Calculated properties

## Ba2HgS3 (space group Pnma), neutral S vacancy (site 2 of 3), 48-atom cell, from the pure elements
HSE06 results
energy of formation: 2.04 eV

## Ti$_3$ZrC$_2$S$_2$ (space group P3m1, #156), neutral carbon antisite on the sulfur site (next to 6 Ti), 32-atom cell, from the pure elements
LDA results
remark: doubtful: it includes the strain energy of another functional's geometry
energy of formation: 4.27 eV

## Al$_2$In$_2$N$_3$P (space group P3m1, #156), neutral aluminum monovacancy (site 1 of 2), 32-atom cell, from the pure elements
PET-OMat-S (machine-learned potential) results
energy of formation: 5.11 eV

## Fe$_7$B$_3$ (space group P6$_3$mc, #186), neutral iron monovacancy (site 1 of 3), 40-atom cell, Fe-rich
OFR2 results
remark: doubtful: it includes the strain energy of another functional's geometry
energy of formation: 2.55 eV

## LiTi3O6 (space group R3), neutral Li vacancy, 40-atom cell, from the pure elements
mBEEF results
remark: doubtful: it includes the strain energy of another functional's geometry
energy of formation: 2.12 eV

## Al$_2$Co$_2$Ir$_2$MnHf (space group P$\bar{4}$m2, #115), neutral hafnium monovacancy, 32-atom cell, from the pure elements
PBEsol results
energy of formation: 4.32 eV

## GaAl3B2P6 (space group C2), neutral Al-on-P antisite (next to 2 Al and 2 B), 36-atom cell, from the pure elements
LDA results
remark: doubtful: it includes the strain energy of another functional's geometry
energy of formation: 2.18 eV

## GeSi$_4$C$_2$ (space group Cm, #8), neutral silicon monovacancy (site 1 of 8), 42-atom cell, from the pure elements
PBEsol results
energy of formation: -0.86 eV

## Zn$_3$Cd$_2$S$_3$Se$_2$ (space group Imm2, #44), neutral sulfur self-interstitial, 30-atom cell, from the pure elements
HSE06 results
remark: doubtful: it includes the strain energy of another functional's geometry
energy of formation: 1.94 eV

## Mo$_2$NbVO$_{10}$ (space group P4mm, #99), neutral molybdenum monovacancy, 28-atom cell, from the pure elements
HSE06 results
remark: doubtful: it includes the strain energy of another functional's geometry
energy of formation: 9.68 eV

## Ta$_4$Hf$_3$C$_7$ (space group P1, #1), neutral carbon monovacancy (site 1 of 7), 42-atom cell, from the pure elements
PBEsol results
remark: doubtful: it relaxed to a cell whose proportions differ from the given one's by over 8%
energy of formation: 0.63 eV

## Pd$_6$LuNaO$_8$ (space group Pm$\bar{3}$, #200), neutral oxygen self-interstitial, 32-atom cell, from the pure elements
mBEEF results
remark: doubtful: it includes the strain energy of another functional's geometry
energy of formation: 2.45 eV